First-principles data

We ran ωB97M-V//r2SCAN+rVV10 on the reaction CH3* + H* → CH4(g) (recombinative desorption) at two top atoms that surface each other across a trough (Ga-CH3 and N-H) on otherwise clean GaN(10-10) (1.32 nm² cell) (remark: not checked against measurements) and found that its ΔE$_{rxn}$ (separated products) is 1.18 eV, its reaction energy, final state = products on the surface before desorption is 0.90 eV and its energy cost of desorbing the gaseous product from the surface is 0.28 eV.
We ran HSE06 on r2SCAN geometries on an O atom (bonded to 3 In and 1 Zn; to 3 In without the defect; 2.84 Å from the defect) at an O vacancy holding one H (charge -1; as H on metal; the missing O was bonded to 3 In and 1 Ga; nearest metals In at 1.6 Å, In at 1.7 Å, In at 2.5 Å, In at 3.3 Å and In at 3.4 Å) in amorphous multicomponent oxide with In, Ga and Zn cations in a mole ratio of 4:1:1 (remark: such values missed their lab check; a learned potential made the glass; it may ionize in a larger cell; metals trap two of the electrons, and in HSE06 such forms are almost never as stable as charge +1) and found that its C_Q (e²qQ/h) of ¹⁷O is -2.14 MHz.
We ran LC-ωPBE-D3(BJ)/SMD//B3LYP-D4 with no outer waters on the aqueous conversion of [Al(C6H16NO3)(OH)(H2O)4]³⁺ (octahedral, singlet, ligand bound by 1 alcohol OH, protonated at alcohol O ×2, amine N and coordinated alcohol O) to [Al(C6H15NO3)(H2O)5]³⁺ (octahedral, singlet, ligand bound by 1 alcohol O, protonated at alcohol O ×2 and amine N) (balanced by liquid water; ligand, in any protonation state: triethanolamine) (remark: not checked against measurements) and found that its standard ΔG at 25 °C is 17.3 kJ mol⁻¹.
When 1L MoS$_{2}$, chlorine-for-sulfur substitution, 2.9 atoms/nm² (1.40 nm² cell) is calculated with r2SCAN+rVV10, the broken back-bond count per simulation cell is 0.0.
When cadmium substituting for indium (CdIn) in cubic indium oxide (on the 24d site with 6 O neighbours at a mean 2.19 Å, with the pure elements as reservoirs) is calculated with r2SCAN with HSE06 band edges (remark: a lower state may be missing; not checked against measurements), the midgap formation energy is 3.15 eV and the equilibrium charge state for a mid-gap Fermi level is -1 e.
When gaseous CuCl(SMe2) (name: chloro(dimethyl sulfide)copper) is calculated with ωB97M-V//ωB97X-D3(BJ) (remark: not checked against measurements; the double hybrid and the other functionals disagree), the adiabatic ionization energy is 8.81 eV and the adiabatic electron affinity (AEA) for forming the rearranged anion is 1.07 eV.
When the conversion of adsorbed NH$_{3}$ and adsorbed fluorine into adsorbed NH$_{2}$ and adsorbed HF on Al/Rh-terminated RhAl(110) is calculated with harmonic transition-state theory on r2SCAN+rVV10//rev-vdW-DF2 (remark: the same calculation in rev-vdW-DF2 missed its lab check on barriers), the lg(k$_{rev}$/s⁻¹) at 300 °C, site-normalised, unit coverages is 10.8.
We ran r2SCAN-D4//ωB97X-D3(BJ) on the electron-induced loss of a singly charged chlorine cation from gas-phase SiHCl$_{2}$ leaving neutral SiHCl and 2 free electrons (remark: not checked against measurements) and found that its 0 K thermochemical threshold energy is 16.71 eV.
When an O atom (bonded to 2 In and 2 Zn; to 1 In, 1 Ga and 1 Zn without the defect; 1.63 Å from the defect) at an O vacancy (charge +2; the missing O was bonded to 3 In and 1 Zn; nearest metals In at 2.1 Å, Zn at 2.2 Å, In at 2.4 Å, In at 2.9 Å and Ga at 3.0 Å) in amorphous InGaZnO$_{4}$ is calculated with HSE06 on r2SCAN geometries (remark: such values missed their lab check; a learned potential made the glass; the sign means little, as η is near 1), the C_Q (e²qQ/h) of ¹⁷O is 2.68 MHz.
We ran rev-vdW-DF2 on a 5-layer-thick WS$_{2}$ film stacked AbA-CaC-AcA-CbC-BcB (sites lettered from the bottom, anions in capitals) (remark: not checked against measurements) and found that its valence band maximum with respect to the top-surface vacuum level is -5.399 eV and its conduction band minimum relative to the top vacuum level is -4.335 eV.
We ran r2SCAN+rVV10 on a surface O atom (bonded to Hf, and to Si of the adsorbate; accepting an H bond from O; level with the adsorbate-free surface's top heavy atom) beside the adsorbed product of the step O-H* + Si(nPr)(OMe)3 → O-Si(nPr)(OMe)2* + MeOH on hydroxylated monoclinic HfO$_{2}$($\bar{1}$11) surface (2.3 terminal OH/nm², 2.3 bridging OH/nm²) (coverage 0.76 per nm²) (remark: the product may have lower forms) and found that its d_O-Hf is 2.03 Å, its surface–adsorbate O–Si bond length is 1.65 Å and its acceptor···H separation in the H bond accepted from O–H is 1.97 Å.
We ran r2SCAN+rVV10 on lone lithium atom on a free-standing one-layer 1T-HfS$_{2}$ membrane with two S vacancies, one in each face and as near each other as possible (at the transition state for passing through) (remark: the spin state depends on the k-mesh) and found that its Hirshfeld spin moment of Li is 0.01 Bohr magnetons and its net magnetic moment (spin) is 1 Bohr magnetons.
When AlB2-type ScB2 in P6/mmm is calculated with RPBE (remark: not checked against measurements), the Sharvin conductance per unit area through the (0001) plane is 0.666 ×10¹⁵ S/m², the Sharvin conductance per unit area through the (10$\bar{1}$0) plane is 0.755 ×10¹⁵ S/m², the Sharvin conductance per unit area through the (11$\bar{2}$0) plane is 0.750 ×10¹⁵ S/m², the Sharvin conductance per unit area through the (10$\bar{1}$1) plane is 0.736 ×10¹⁵ S/m² and the orientation-averaged ballistic conductance per unit area is 0.734 ×10¹⁵ S/m².
When solute Co atoms in niobium nitride (NbN) in P$\bar{6}$m2 (rich limits set by the pure elements or spontaneous vacancies, ignoring other compounds) is calculated with RPBE on r2SCAN geometries (remark: the same calculation in r2SCAN missed its lab check), the equilibrium activation energy for diffusion by the Nb vacancy mechanism, relative to its most stable site (Nb-rich limit) is 4.93 eV and the N-rich equilibrium activation enthalpy of diffusion via V_Nb, with its most stable site as the zero of energy is 3.02 eV.
We ran r²SCAN on heavily doped InGaZnO$_{4}$ (R3m) in which 3.1×10²¹ thallium atoms per cm³ replace 25% of the gallium atoms (crystal with Ga and Zn in separate layers, periodic array of neutral dopants, at the undoped r2SCAN lattice, no spin-orbit coupling) (remark: not checked against measurements) and found that its VBM shift upon doping, with host-core alignment is 0.031 eV, its VBM spectral weight is 94 %, its projection of the VBM state onto Tl is 0.3 %, its change in CBM energy due to doping, with the host atom cores as reference is -0.325 eV, its band-unfolding weight of the CBM state is 95 % and its thallium character of the conduction band edge is 14 %.
We ran r2SCAN+rVV10 on BCl3 adsorbed on hydroxylated wurtzite ZnO(10-10), with 3.0 terminal OH, 3.0 bridging OH and 3.0 H2O per nm² (coverage 0.75 per nm², intact) (remark: at best metastable, as a reacted form is lower in r2SCAN+rVV10; a bond of the surface opens) and found that its shortest bond from adsorbate B to surface O is 1.42 Å, its minimum H-bond length, surface O-H···Cl (H···acceptor distance) is 2.24 Å and its largest B-Cl bond length change upon adsorption is 0.190 Å.